{"compound": "Al₈P₃As₅", "space_group": "Amm2, No. 38", "method": "PET-OMat-S (machine-learned potential)", "Hill-averaged shear modulus GH [GPa]": 41.73, "Hill Young's modulus EH [GPa]": 105.0, "VRH Poisson's ratio": 0.258, "estimated Vickers hardness (empirical correlation) [GPa]": 6.302, "polycrystalline longitudinal sound velocity [km s⁻¹]": 6.367, "transverse wave speed cT in a polycrystalline solid [km s⁻¹]": 3.638}
{"compound": "In₃Al₂As₅ (indium aluminum arsenide)", "space_group": "Cm, No. 8", "system": "-1.5% biaxial strain in the (100) plane", "method": "DFT (PBE)", "distance from As to its farthest first-shell neighbor [angstrom]": 2.668, "strain perpendicular to the (100) plane [%]": 1.052}
{"compound": "TaSbO₅", "space_group": "P1, No. 1", "system": "P1 order with 67% unlike pairs", "method": "SevenNet-l3i5 (machine-learned potential)", "remark": "doubtful", "configurational energy (Pm ordering taken as zero) [meV per atom]": -14.70}
{"compound": "CSi₇", "space_group": "R3m, No. 160", "method": "DFT (PBE)", "mean density of states in a window of roughly ±0.2 eV centred on EF [states/eV per atom]": 0.077}
{"compound": "VTaO₄ (vanadium tantalum oxide)", "space_group": "Cmmm, No. 65", "method": "HSE03", "largest atomic spin magnetic moment [μB]": 1.514}
{"compound": "Ti₂Ta₃N₅ (titanium tantalum nitride)", "space_group": "R-3m, No. 166", "system": "at 20 GPa", "method": "DFT (PBE)", "mean density of states in a window of roughly ±0.2 eV centred on EF [states/eV per atom]": 0.422}
{"compound": "Ag2TaNbO6", "space_group": "R-3", "method": "MACE-MPA-0+D3(BJ) (machine-learned potential)", "minimum optical phonon frequency ω_min at the Γ point (imaginary modes negative) [cm⁻¹]": -93.83}
{"compound": "InGa₃Se₃S", "space_group": "P3m1, No. 156", "system": "+0.5% uniaxial strain along [0001]", "method": "PBE0", "computed bandgap [eV]": 2.38}